## CsCl-type SiRu (Pm-3m)
vdW-DF-cx results
V/N: 12.5 Å3/atom

## Ge<sub>3</sub>In<sub>2</sub>Li<sub>2</sub>O<sub>12</sub>Si (P1)
MACE-MPA-0 (machine-learned potential) results
V/N: 12.4 Å3/atom